CsCuSnS3 [Pm] / r2SCAN+rVV10 / calculated band gap: 0.00 eV
Al [P4132] / PBEsol / calculated band gap: 0.00 eV [measured: Al (Fm-3m): band gap = 0 eV (a metal, no gap)]
BaSiTeSe2 [Pnma] / HSE06 / calculated band gap: 2.08 eV
ZrNi6In2Ga4 [P6/mmm] / r2SCAN+rVV10 / calculated band gap: 0.00 eV
Ca5N3 [C2/m] / HSE06 / calculated band gap: 0.00 eV
LiBC [I4/mcm] / HSE06 / calculated band gap: 1.34 eV
SrGeOSe2 [P2_12_12_1] / HSE06 / calculated band gap: 3.39 eV [measured: band gap = 3.16 eV (orthorhombic)]
KGe3P3 [Pnma] / HSE06 / calculated band gap: 1.79 eV
TaPt3 [Pmmn] / r2SCAN / calculated band gap: 0.00 eV
Ca3Ta4O13 [R3m] / HSE06 / calculated band gap: 4.60 eV
Nd3Si6N11 [P-421m] / HSE06 (remark: 4f levels left out) / calculated band gap: 2.97 eV
Y4Ta12O35S [Cm] / r2SCANh / calculated band gap: 2.92 eV
Ge11O16 [P1] / r2SCAN / calculated band gap: 0.96 eV
Ga3F8 [Cc] / DD-r2SCANH with spin-orbit coupling / calculated band gap: 1.43 eV
BaCdAlF7 [P2/c] / HSE06 / calculated band gap: 7.22 eV
Be2Ge2AsP3 [Pc] / G0W0 with spin-orbit coupling / calculated band gap: 1.63 eV